DFT results

Mg2TiS4 (space group Cmmm, orthorhombic)
functional: HSE06 with spin-orbit coupling where it matters, over all directions
average electron effective mass: 0.60 m₀

NaSbSe2 (space group Fd-3m, cubic), carriers: both
functional: HSE06 with spin-orbit coupling where it matters, over all directions
average electron effective mass: 0.29 m₀

GeSiAs2 (space group Cm), carriers: electrons
functional: HSE06 with spin-orbit coupling where it matters, over all directions
average electron effective mass: 0.30 m₀

Ca3Al2Si3O12 garnet
functional: r²SCAN, without spin-orbit coupling, over all directions
average electron effective mass: 0.64 m₀